Relaxed structures from a DFT study of a regular Si-O bond near the interface of SiO2 on the polar faces of 4H-SiC (model 3)

They can include metastable forms and reference structures, such as a clean host or a free molecule. Learned potentials proposed many of the starting structures, and made any amorphous part.

A reaction's end (C91FH9O62Si119), relaxed in r2SCAN:
282
Lattice="11.0972 0 0 -0.4268 11.089 0 -0.2774 0.1456 26.3739" pbc="T T T"
C 4.122 4.496 0.593
C 3.273 7.485 0.579
C 0.037 0.053 0.738
C 8.031 0.789 0.661
C 5.028 1.526 0.688
C 1.958 2.184 0.742
C 10.128 3.012 0.719
C 7.135 3.765 0.667
C 1.153 5.221 0.734
C 6.311 6.709 0.749
C 5.509 9.645 0.666
C 9.296 5.966 0.788
C 0.331 8.173 0.782
C 8.509 8.986 0.813
C 2.414 10.41 0.831
Si 3.715 2.752 1.223
Si 9.77 1.263 1.264
Si 6.737 2.028 1.298
Si 0.724 3.498 1.325
Si 8.847 4.242 1.314
Si 5.849 4.982 1.293
Si 2.865 5.739 1.254
Si 8.028 7.205 1.332
Si 5.011 7.941 1.29
Si 4.188 10.884 1.271
Si -0.106 6.456 1.359
Si 2.027 8.657 1.364
Si 10.228 9.447 1.397
Si 7.172 10.186 1.361
Si 1.624 0.544 1.61
C 9.727 1.275 3.191
C 6.725 2.021 3.189
C 3.72 2.76 3.155
C 0.744 3.497 3.219
C 8.852 4.235 3.208
C 5.857 4.979 3.184
C 2.882 5.729 3.168
C -0.099 6.458 3.243
C 8.014 7.216 3.22
C 5.007 7.94 3.188
C 7.162 10.163 3.233
C 4.167 10.887 3.188
C 2.037 8.664 3.252
C 10.175 9.424 3.275
C 1.612 0.542 3.4
Si 6.298 0.297 3.84
Si 8.437 2.507 3.828
Si 5.434 3.255 3.81
Si 2.456 4 3.818
Si 7.574 5.474 3.828
Si 4.581 6.214 3.822
Si 6.721 8.431 3.84
Si 3.342 1.047 3.875
Si 0.309 1.791 3.897
Si 10.563 4.734 3.852
Si 1.609 6.942 3.863
Si 9.724 7.694 3.871
Si 3.741 9.167 3.852
Si 0.765 9.884 3.937
Si 8.877 10.651 3.864
C 6.298 0.292 5.734
C 8.434 2.509 5.728
C 5.439 3.254 5.712
C 2.459 3.998 5.725
C 10.569 4.737 5.748
C 7.574 5.473 5.726
C 4.584 6.214 5.722
C 6.718 8.425 5.735
C 3.737 9.17 5.749
C 3.327 1.043 5.764
C 0.318 1.785 5.778
C 1.609 6.948 5.757
C 9.717 7.692 5.763
C 0.759 9.898 5.811
C 8.866 10.645 5.757
Si 6.721 2.02 6.344
Si 5.863 4.981 6.344
Si 1.608 0.55 6.398
Si 9.71 1.282 6.377
Si 3.739 2.772 6.363
Si 0.755 3.511 6.38
Si 8.86 4.241 6.352
Si 2.885 5.718 6.37
Si -0.098 6.461 6.384
Si 8.004 7.197 6.363
Si 5.011 7.933 6.366
Si 2.039 8.666 6.405
Si 10.14 9.412 6.406
Si 7.153 10.146 6.364
Si 4.169 10.891 6.377
C 6.717 2.017 8.227
C 3.73 2.77 8.247
C 8.867 4.245 8.235
C 5.859 4.982 8.233
C 8.009 7.199 8.249
C 1.601 0.55 8.293
C 9.712 1.277 8.254
C 0.758 3.51 8.271
C 2.88 5.72 8.264
C -0.093 6.471 8.277
C 5.006 7.928 8.257
C 2.032 8.67 8.295
C 10.141 9.415 8.297
C 7.153 10.137 8.252
C 4.159 10.888 8.26
Si 7.151 3.751 8.835
Si 10.984 0.053 8.925
Si 8.002 0.779 8.858
Si 5 1.534 8.868
Si 2.037 2.279 8.915
Si 10.143 3.001 8.872
Si 4.15 4.486 8.888
Si 1.178 5.235 8.913
Si 9.295 5.977 8.881
Si 6.304 6.708 8.87
Si 3.303 7.434 8.922
Si 0.325 8.192 8.943
Si 8.438 8.912 8.917
Si 5.441 9.653 8.882
Si 2.454 10.397 8.914
C 7.993 0.767 10.73
C 7.155 3.754 10.7
C 10.974 0.06 10.834
C 4.988 1.533 10.751
C 2.038 2.284 10.826
C 10.143 2.991 10.752
C 4.14 4.485 10.785
C 1.172 5.239 10.818
C 9.311 5.982 10.768
C 6.31 6.71 10.751
C 3.293 7.428 10.836
C 8.446 8.902 10.832
C 5.436 9.645 10.767
C 2.448 10.401 10.809
C 0.329 8.207 10.864
Si 6.714 2.021 11.284
Si 8.875 4.245 11.312
Si 5.868 4.981 11.319
Si 1.596 0.553 11.434
Si 9.657 1.289 11.419
Si 0.733 3.512 11.412
Si 8.015 7.157 11.442
Si 5.017 7.916 11.397
Si 7.146 10.136 11.386
Si 4.165 10.889 11.385
Si 3.755 2.774 11.468
Si 2.87 5.698 11.483
Si -0.092 6.477 11.466
Si 2.042 8.692 11.494
Si 10.139 9.434 11.512
C 6.709 2.003 13.093
C 8.904 4.258 13.134
C 5.849 4.987 13.138
C 1.592 0.583 13.318
C 9.602 1.299 13.338
C 0.701 3.515 13.3
C 5.02 7.885 13.272
C 7.13 10.114 13.26
C 4.183 10.887 13.265
C 3.785 2.775 13.45
C -0.067 6.49 13.387
C 8.018 7.114 13.374
C 2.072 8.72 13.433
C 2.865 5.674 13.46
C 10.142 9.46 13.475
Si 6.315 0.341 13.769
Si 0.224 1.786 13.83
Si 3.347 1.015 13.909
Si 8.28 2.657 13.861
Si 5.646 3.3 13.915
Si 10.507 4.764 13.889
Si 7.533 5.265 13.894
Si 4.639 6.145 13.89
Si 6.73 8.361 13.855
Si 2.381 3.904 14.029
Si 1.644 6.995 14.05
Si 9.707 7.685 14.021
Si 3.845 9.171 13.958
Si 8.767 10.665 13.995
Si 0.79 9.986 14.065
C 7.173 3.728 15.112
O 6.438 0.572 15.383
O 0.047 1.845 15.444
O 3.381 0.807 15.526
O 10.233 4.832 15.525
O 4.901 5.976 15.503
H 9.7 7.656 15.505
O 6.685 8.288 15.483
O 4.207 9.187 15.588
O 8.45 10.695 15.63
O 2.052 3.567 15.699
O 1.76 7.178 15.691
O 0.976 10.217 15.716
H 7.156 3.714 16.197
H 3.531 3.253 16.36
Si 7.105 11.134 16.45
Si 0.949 2.596 16.534
F 4.457 3.135 16.534
Si 5.524 8.801 16.496
Si 2.375 0.131 16.589
Si 10.514 4.874 17.115
Si 4.747 6.096 17.104
Si 1.885 6.72 17.242
O 1.665 1.405 17.337
O 6.286 9.996 17.285
O 7.925 1.231 17.454
O -0.05 3.393 17.518
O 0.636 5.8 17.533
O 3.207 5.836 17.475
O 5.145 7.617 17.519
O 2.722 10.509 17.8
O 5.633 5.056 17.932
O 9.333 5.512 18.022
O 1.849 7.82 18.427
Si 7.616 1.687 18.953
O 7.059 3.199 19.006
Si 5.767 4.14 19.251
O 10.523 7.647 19.421
Si 2.601 10.531 19.416
Si 9.631 6.274 19.451
O 4.492 3.209 19.627
O 6.548 0.692 19.675
Si 0.928 8.21 19.717
O 9.011 1.621 19.779
O 1.18 9.822 19.83
O 3.854 9.62 19.909
O 3.09 0.95 20.027
O 8.183 6.679 20.02
O 10.421 5.17 20.357
O 6.041 5.164 20.477
O 5.874 7.843 20.506
Si 3.869 2.192 20.738
Si 6.792 6.552 20.827
Si 4.791 8.929 21.032
O 1.364 7.616 21.171
Si 6.294 0.599 21.286
Si 9.063 1.693 21.387
O 5.037 1.539 21.655
O 2.933 3.047 21.737
O 5.607 10.153 21.735
O 9.425 3.188 21.842
Si 10.367 4.494 21.824
O 10.134 0.655 21.995
O 7.614 1.234 21.978
O 3.817 8.14 22.044
O 2.813 5.699 22.088
Si 2.479 7.274 22.296
O 0.71 4.141 22.435
O 7.15 6.467 22.407
Si 2.313 4.25 22.613
O 9.666 5.57 22.786
O 8.747 9.632 23.252
Si 9.506 11.055 23.436
Si 8.288 6.017 23.452
O 2.021 7.595 23.855
O -0.122 11.018 24.106
O 2.72 4.182 24.196
O 8.706 7.285 24.347
Si 8.072 8.742 24.425
O 9.035 0.833 24.455
O 7.784 4.915 24.492
O 6.464 8.612 24.522
O 5.291 4.139 24.599
O 7.148 2.432 24.656
O 3.969 9.109 24.678
O 5.967 11.101 24.655
O 4.083 6.406 24.75
Si 3.173 7.732 25.045
Si 3.924 4.822 25.098
Si 7.598 0.991 25.181
Si 6.769 3.881 25.188
Si 5.394 9.671 25.184
Si 0.824 0.391 25.555
O 1.364 1.966 25.695
O 8.54 9.459 25.79
O 1.747 10.546 25.779
H 4.758 1.654 25.962
H 9.883 3.182 25.994
H 0.82 5.361 26.008
H 6.052 6.854 26.028
H 9.057 6.125 26.074
H 0.052 8.329 26.057

A reaction's end (C91FH9O62Si119), relaxed in r2SCAN:
282
Lattice="11.0972 0 0 -0.4268 11.089 0 -0.2774 0.1456 26.3739" pbc="T T T"
C 4.122 4.498 0.595
C 3.272 7.487 0.579
C 0.036 0.054 0.738
C 8.03 0.79 0.661
C 5.028 1.527 0.687
C 1.957 2.186 0.741
C 10.128 3.014 0.718
C 7.134 3.766 0.667
C 1.153 5.223 0.733
C 6.311 6.711 0.748
C 5.508 9.647 0.666
C 9.296 5.968 0.784
C 0.331 8.174 0.781
C 8.508 8.986 0.811
C 2.414 10.411 0.831
Si 3.714 2.753 1.224
Si 9.77 1.265 1.264
Si 6.736 2.029 1.299
Si 0.724 3.499 1.325
Si 8.847 4.244 1.312
Si 5.849 4.983 1.295
Si 2.864 5.741 1.255
Si 8.028 7.206 1.332
Si 5.011 7.943 1.29
Si 4.188 10.886 1.271
Si -0.106 6.457 1.358
Si 2.027 8.659 1.365
Si 10.228 9.448 1.397
Si 7.172 10.186 1.36
Si 1.623 0.546 1.61
C 9.728 1.276 3.19
C 6.725 2.022 3.189
C 3.721 2.761 3.154
C 0.745 3.499 3.219
C 8.853 4.237 3.206
C 5.857 4.981 3.184
C 2.883 5.73 3.168
C -0.099 6.459 3.242
C 8.015 7.217 3.219
C 5.008 7.941 3.188
C 7.163 10.164 3.232
C 4.167 10.888 3.188
C 2.038 8.666 3.252
C 10.175 9.426 3.274
C 1.613 0.543 3.4
Si 6.299 0.298 3.84
Si 8.438 2.509 3.828
Si 5.435 3.256 3.81
Si 2.457 4.001 3.818
Si 7.575 5.475 3.828
Si 4.582 6.215 3.822
Si 6.722 8.432 3.84
Si 3.342 1.048 3.876
Si 0.309 1.793 3.897
Si 10.563 4.736 3.852
Si 1.609 6.943 3.863
Si 9.724 7.696 3.871
Si 3.741 9.168 3.852
Si 0.766 9.886 3.937
Si 8.878 10.652 3.864
C 6.3 0.293 5.733
C 8.435 2.511 5.727
C 5.441 3.255 5.711
C 2.461 3.999 5.724
C 10.571 4.738 5.747
C 7.576 5.474 5.726
C 4.585 6.215 5.721
C 6.72 8.426 5.734
C 3.739 9.172 5.748
C 3.328 1.044 5.763
C 0.319 1.786 5.777
C 1.61 6.949 5.756
C 9.718 7.693 5.762
C 0.76 9.9 5.81
C 8.868 10.646 5.757
Si 6.722 2.021 6.344
Si 5.864 4.982 6.343
Si 1.61 0.552 6.399
Si 9.712 1.283 6.378
Si 3.74 2.773 6.363
Si 0.756 3.513 6.38
Si 8.862 4.242 6.352
Si 2.886 5.719 6.37
Si -0.097 6.463 6.384
Si 8.006 7.198 6.363
Si 5.013 7.934 6.366
Si 2.04 8.668 6.404
Si 10.142 9.413 6.407
Si 7.155 10.147 6.365
Si 4.171 10.892 6.377
C 6.72 2.017 8.227
C 3.732 2.771 8.245
C 8.87 4.246 8.234
C 5.861 4.983 8.231
C 8.012 7.2 8.248
C 1.604 0.552 8.293
C 9.715 1.278 8.254
C 0.76 3.512 8.27
C 2.882 5.722 8.262
C -0.091 6.472 8.276
C 5.009 7.93 8.255
C 2.034 8.672 8.294
C 10.143 9.416 8.297
C 7.156 10.138 8.252
C 4.162 10.889 8.259
Si 7.154 3.751 8.834
Si 10.986 0.055 8.926
Si 8.006 0.78 8.86
Si 5.002 1.534 8.868
Si 2.039 2.28 8.916
Si 10.145 3.001 8.873
Si 4.152 4.487 8.886
Si 1.18 5.237 8.912
Si 9.298 5.977 8.88
Si 6.306 6.709 8.868
Si 3.305 7.436 8.921
Si 0.328 8.194 8.944
Si 8.441 8.912 8.918
Si 5.444 9.654 8.881
Si 2.456 10.399 8.914
C 7.999 0.768 10.732
C 7.158 3.754 10.698
C 6.314 6.712 10.747
C 10.977 0.062 10.836
C 4.991 1.533 10.751
C 2.041 2.286 10.824
C 10.145 2.991 10.753
C 4.143 4.487 10.781
C 1.174 5.24 10.814
C 9.315 5.981 10.767
C 3.296 7.431 10.833
C 8.451 8.902 10.832
C 5.441 9.646 10.766
C 2.451 10.403 10.807
C 0.333 8.208 10.866
Si 6.718 2.021 11.283
Si 8.877 4.245 11.313
Si 5.871 4.983 11.312
Si 1.599 0.555 11.435
Si 9.663 1.291 11.426
Si 0.737 3.514 11.414
Si 8.019 7.157 11.439
Si 5.02 7.917 11.395
Si 7.151 10.136 11.387
Si 4.169 10.888 11.386
Si 3.757 2.777 11.467
Si 2.87 5.701 11.479
Si -0.089 6.477 11.466
Si 2.046 8.696 11.495
Si 10.143 9.436 11.515
C 6.713 2.001 13.092
C 8.903 4.257 13.136
C 5.852 4.987 13.13
C 1.596 0.586 13.314
C 0.707 3.519 13.295
C 5.025 7.884 13.27
C 7.137 10.112 13.261
C 4.189 10.884 13.265
C 9.609 1.302 13.352
C 3.787 2.78 13.449
C 2.865 5.678 13.444
C -0.065 6.489 13.388
C 8.023 7.112 13.369
C 2.076 8.724 13.434
C 10.146 9.462 13.479
Si 6.32 0.336 13.768
Si 0.236 1.795 13.841
Si 3.351 1.018 13.903
Si 8.28 2.655 13.863
Si 5.644 3.298 13.897
Si 10.511 4.761 13.89
Si 7.533 5.266 13.889
Si 4.633 6.142 13.874
Si 6.737 8.358 13.85
Si 2.387 3.915 14.046
Si 1.648 6.998 14.043
Si 9.711 7.685 14.021
Si 3.851 9.167 13.965
Si 8.771 10.666 14.004
Si 0.795 9.993 14.07
C 7.16 3.728 15.114
O 6.443 0.557 15.38
O 3.392 0.804 15.514
O 0.097 1.858 15.457
O 10.215 4.829 15.524
O 4.861 5.946 15.49
H 9.7 7.654 15.504
O 6.7 8.267 15.478
O 4.22 9.156 15.599
O 8.45 10.694 15.639
O 2.049 3.64 15.682
O 1.772 7.192 15.684
O 0.979 10.237 15.721
H 7.155 3.711 16.199
Si 1.014 2.644 16.522
Si 5.544 8.769 16.499
Si 7.099 11.127 16.457
Si 2.385 0.154 16.588
Si 10.516 4.878 17.109
Si 4.719 6.066 17.086
Si 1.868 6.751 17.238
O 1.721 1.45 17.341
O 6.295 9.972 17.288
F 4.993 1.955 17.362
O 7.914 1.226 17.466
O 0 3.42 17.518
O 0.599 5.858 17.519
O 3.186 5.871 17.504
O 5.201 7.559 17.516
O 5.54 4.907 17.84
O 2.707 10.513 17.806
O 9.325 5.492 18.026
H 4.466 2.26 18.073
O 1.827 7.852 18.424
Si 7.598 1.681 18.961
O 7.069 3.209 19.073
Si 5.758 4.133 19.236
Si 9.629 6.267 19.447
O 10.506 7.651 19.431
Si 2.591 10.527 19.418
O 4.474 3.18 19.622
O 6.526 0.698 19.697
Si 0.91 8.221 19.722
O 8.997 1.597 19.781
O 1.168 9.833 19.848
O 3.846 9.618 19.913
O 3.101 0.948 20.039
O 8.175 6.66 20.016
O 5.968 5.225 20.401
O 10.43 5.172 20.355
O 5.894 7.883 20.517
Si 3.858 2.182 20.779
Si 6.779 6.566 20.812
Si 4.783 8.94 21.042
O 1.356 7.622 21.172
Si 6.289 0.608 21.309
Si 9.06 1.688 21.386
O 5.041 1.562 21.69
O 2.924 3.056 21.751
O 9.417 3.188 21.828
Si 10.36 4.493 21.819
O 5.577 10.169 21.761
O 10.137 0.659 22
O 7.615 1.232 21.993
O 3.816 8.13 22.042
O 2.795 5.7 22.091
Si 2.469 7.279 22.297
O 0.697 4.136 22.446
O 7.121 6.418 22.39
Si 2.296 4.258 22.628
O 9.652 5.57 22.774
O 8.74 9.638 23.25
Si 8.271 6.006 23.439
Si 9.504 11.058 23.44
O 2.015 7.601 23.857
O -0.123 11.015 24.108
O 2.712 4.188 24.206
O 8.684 7.283 24.321
Si 8.063 8.743 24.419
O 9.035 0.836 24.459
O 7.782 4.908 24.491
O 6.456 8.615 24.517
O 5.287 4.144 24.597
O 7.139 2.43 24.656
O 4.078 6.41 24.749
O 3.964 9.113 24.676
O 5.966 11.101 24.655
Si 3.169 7.736 25.046
Si 3.923 4.827 25.103
Si 7.596 0.993 25.183
Si 6.764 3.88 25.189
Si 5.39 9.674 25.184
Si 0.823 0.391 25.556
O 1.363 1.966 25.694
O 8.54 9.449 25.786
O 1.747 10.546 25.779
H 4.758 1.655 25.962
H 9.883 3.183 25.993
H 0.821 5.363 26.008
H 6.052 6.855 26.027
H 9.056 6.128 26.069
H 0.053 8.331 26.057

A reaction's end (C91FH9O62Si119), relaxed in r2SCAN:
282
Lattice="11.0972 0 0 -0.4268 11.089 0 -0.2774 0.1456 26.3739" pbc="T T T"
C 4.122 4.496 0.586
C 3.269 7.486 0.577
C 0.036 0.055 0.739
C 8.029 0.789 0.663
C 5.029 1.528 0.689
C 1.958 2.186 0.741
C 10.129 3.015 0.719
C 7.138 3.767 0.665
C 1.153 5.223 0.733
C 6.311 6.711 0.748
C 5.505 9.646 0.666
C 9.297 5.971 0.782
C 0.331 8.177 0.781
C 8.507 8.983 0.812
C 2.414 10.414 0.832
Si 3.716 2.755 1.223
Si 9.77 1.266 1.265
Si 6.738 2.03 1.3
Si 0.726 3.5 1.325
Si 8.85 4.246 1.312
Si 5.849 4.983 1.29
Si 2.866 5.74 1.251
Si 8.028 7.206 1.335
Si 5.009 7.943 1.289
Si 4.188 10.888 1.272
Si -0.105 6.46 1.357
Si 2.028 8.661 1.364
Si 10.227 9.449 1.397
Si 7.171 10.185 1.359
Si 1.624 0.547 1.61
C 9.731 1.281 3.192
C 6.729 2.026 3.191
C 3.725 2.765 3.155
C 0.749 3.503 3.22
C 8.857 4.241 3.207
C 5.861 4.984 3.183
C 2.887 5.734 3.166
C -0.095 6.464 3.241
C 8.017 7.221 3.221
C 5.011 7.946 3.188
C 7.166 10.168 3.232
C 4.171 10.893 3.19
C 2.041 8.671 3.252
C 10.177 9.431 3.274
C 1.616 0.548 3.401
Si 6.303 0.304 3.842
Si 8.442 2.514 3.83
Si 5.44 3.26 3.811
Si 2.462 4.005 3.818
Si 7.579 5.479 3.828
Si 4.587 6.22 3.821
Si 6.726 8.438 3.84
Si 3.346 1.053 3.877
Si 0.313 1.798 3.899
Si 10.568 4.741 3.852
Si 1.614 6.949 3.861
Si 9.728 7.701 3.87
Si 3.745 9.174 3.852
Si 0.769 9.892 3.936
Si 8.88 10.658 3.866
C 6.305 0.302 5.738
C 8.442 2.518 5.732
C 5.449 3.262 5.715
C 2.469 4.006 5.725
C 10.578 4.745 5.747
C 7.585 5.482 5.727
C 4.595 6.225 5.72
C 6.729 8.438 5.735
C 3.745 9.181 5.749
C 3.334 1.051 5.766
C 0.325 1.794 5.781
C 1.617 6.958 5.755
C 9.725 7.703 5.762
C 0.764 9.909 5.81
C 8.873 10.656 5.761
Si 5.873 4.991 6.343
Si 1.616 0.56 6.403
Si 9.719 1.293 6.384
Si 6.731 2.029 6.351
Si 3.748 2.779 6.365
Si 0.764 3.52 6.38
Si 8.87 4.249 6.354
Si 2.895 5.728 6.366
Si -0.09 6.472 6.38
Si 8.014 7.208 6.362
Si 5.023 7.947 6.364
Si 2.046 8.679 6.402
Si 10.148 9.424 6.409
Si 7.161 10.159 6.372
Si 4.176 10.901 6.381
C 6.732 2.026 8.239
C 3.744 2.777 8.249
C 8.881 4.255 8.239
C 5.874 4.994 8.231
C 8.021 7.212 8.246
C 1.612 0.562 8.3
C 9.726 1.291 8.262
C 0.771 3.521 8.271
C 2.895 5.734 8.256
C -0.084 6.484 8.269
C 5.024 7.95 8.252
C 2.041 8.689 8.29
C 10.15 9.431 8.302
C 7.164 10.156 8.265
C 4.169 10.902 8.267
Si 7.166 3.762 8.84
Si 10.995 0.069 8.937
Si 8.024 0.796 8.88
Si 5.015 1.543 8.879
Si 2.05 2.29 8.921
Si 10.158 3.012 8.883
Si 4.165 4.495 8.88
Si 1.189 5.25 8.9
Si 9.306 5.988 8.878
Si 6.316 6.723 8.864
Si 3.32 7.457 8.9
Si 0.336 8.205 8.938
Si 8.447 8.926 8.919
Si 5.451 9.675 8.894
Si 2.465 10.414 8.924
C 7.173 3.765 10.705
C 6.323 6.729 10.743
C 8.029 0.791 10.764
C 5.011 1.541 10.768
C 2.056 2.295 10.833
C 10.166 3.008 10.769
C 4.159 4.495 10.773
C 1.189 5.259 10.794
C 9.322 5.994 10.763
C 3.319 7.463 10.793
C 8.453 8.918 10.831
C 5.447 9.68 10.788
C 2.459 10.42 10.827
C -0.109 0.077 10.852
C 0.341 8.219 10.858
Si 6.737 2.035 11.305
Si 8.89 4.259 11.32
Si 5.884 4.997 11.306
Si 0.76 3.536 11.413
Si 2.895 5.744 11.416
Si 8.027 7.171 11.435
Si 5.034 7.942 11.385
Si 7.164 10.159 11.404
Si 4.165 10.914 11.434
Si 1.606 0.571 11.46
Si 9.699 1.316 11.475
Si 3.776 2.777 11.469
Si -0.081 6.486 11.454
Si 2.061 8.697 11.48
Si 10.146 9.444 11.505
C 6.733 2.014 13.118
C 8.921 4.269 13.142
C 5.869 5.004 13.125
C 1.592 0.587 13.344
C 0.761 3.561 13.299
C 2.905 5.753 13.32
C 5.043 7.918 13.259
C 7.151 10.143 13.28
C 4.168 10.92 13.348
C -0.064 6.492 13.37
C 8.029 7.127 13.363
C 2.089 8.707 13.413
C 9.671 1.346 13.455
C 3.805 2.782 13.461
C 10.142 9.461 13.45
Si 6.323 0.356 13.805
Si 4.65 6.178 13.839
Si 0.325 1.86 13.944
Si 8.299 2.679 13.894
Si 5.661 3.322 13.903
Si 2.479 4.034 13.888
Si 10.534 4.767 13.9
Si 7.549 5.286 13.885
Si 6.751 8.379 13.851
Si 3.295 1.042 14.021
Si 1.645 6.983 14.014
Si 9.718 7.69 14.008
Si 3.852 9.173 13.978
Si 0.791 9.95 14.014
Si 8.796 10.681 14.023
C 7.173 3.762 15.124
O 6.452 0.57 15.422
O 0.441 2.112 15.536
F 2.411 4.154 15.486
O 10.227 4.792 15.526
O 4.813 5.974 15.46
H 9.712 7.662 15.49
O 6.699 8.263 15.475
O 4.212 9.133 15.612
O 3.095 0.885 15.657
O 1.685 7.038 15.672
O 0.962 9.997 15.657
O 8.468 10.671 15.659
H 7.174 3.761 16.21
Si 5.541 8.743 16.505
Si 7.116 11.095 16.478
Si 1.716 11.059 16.64
Si 0.691 2.256 17.133
Si 10.415 4.722 17.129
Si 4.712 6.043 17.064
Si 1.791 6.566 17.218
O 6.295 9.945 17.296
O 0.948 0.701 17.506
O 7.935 1.19 17.484
O 0.714 5.421 17.522
O 3.193 5.838 17.528
O 5.211 7.524 17.514
O 10.51 3.167 17.608
O 2.044 2.898 17.738
H 2.225 3.838 17.666
O 5.527 4.854 17.776
O 2.687 10.473 17.785
O 9.328 5.589 17.964
O 1.655 7.705 18.356
Si 7.618 1.675 18.97
O 7.054 3.189 19.005
Si 5.716 4.082 19.186
Si 9.575 6.249 19.442
Si 2.572 10.482 19.4
O 10.439 7.63 19.48
O 4.472 3.128 19.585
O 6.54 0.687 19.687
Si 0.868 8.145 19.714
O 9.002 1.619 19.809
O 1.176 9.74 19.831
O 3.847 9.584 19.873
O 3.051 0.89 20.038
O 8.119 6.615 20.006
O 10.365 5.111 20.309
O 5.918 5.188 20.347
O 5.857 7.841 20.531
Si 3.827 2.149 20.715
Si 6.726 6.51 20.802
Si 4.764 8.926 21.03
O 1.342 7.533 21.15
Si 6.269 0.598 21.295
Si 9.042 1.687 21.416
O 5.002 1.528 21.651
O 2.901 3.034 21.701
O 5.571 10.152 21.737
Si 10.351 4.489 21.803
O 9.419 3.175 21.883
O 10.116 0.643 22.008
O 7.587 1.232 21.995
O 3.775 8.153 22.038
O 2.843 5.684 22.09
Si 2.463 7.251 22.288
O 0.705 4.173 22.413
O 7.077 6.337 22.379
Si 2.312 4.24 22.595
O 9.646 5.593 22.729
O 8.734 9.623 23.255
Si 8.257 5.978 23.416
Si 9.495 11.042 23.448
O 2.003 7.579 23.848
O -0.13 11.009 24.113
O 2.731 4.159 24.178
O 8.645 7.261 24.301
Si 8.047 8.728 24.416
O 9.024 0.824 24.463
O 7.825 4.867 24.481
O 6.44 8.609 24.515
O 5.306 4.166 24.591
O 7.118 2.416 24.66
O 4.067 6.405 24.745
O 3.949 9.11 24.676
O 5.956 11.094 24.656
Si 3.156 7.729 25.038
Si 3.923 4.819 25.087
Si 7.586 0.984 25.185
Si 6.774 3.875 25.186
Si 5.376 9.669 25.183
Si 0.821 0.392 25.557
O 1.361 1.968 25.694
O 8.537 9.426 25.783
O 1.747 10.55 25.78
H 4.761 1.656 25.963
H 9.885 3.185 25.994
H 0.82 5.363 26.007
H 6.052 6.857 26.027
H 9.054 6.131 26.067
H 0.053 8.335 26.057
